DFT results

Calculations on Ga3PAs2 (space group C222_1, no. 20) with r2SCAN yield a lattice constant a of 5.594 Å, a lattice constant b of 16.77 Å and a lattice constant c of 5.593 Å.

Calculations on a Cd_In center in InAsS (space group P2_1/m, no. 11) (site fraction 1/8) with HSE06 (remark: doubtful: it includes the strain energy of another functional's geometry) yield a substitution energy of -0.1 eV.

Calculations on a neutral Pb_Se center in Pb7S5Se2 (space group I4/mmm, no. 139) (28-site supercell, all Δμ = 0 relative to the elemental phases) with r2SCAN yield a defect formation energy of 2.3 eV.

Calculations on O substituting for C in Ta2Mo2CN (space group P-3m1) (1 in 4) with HSE06 yield a substitution energy of -0.4 eV.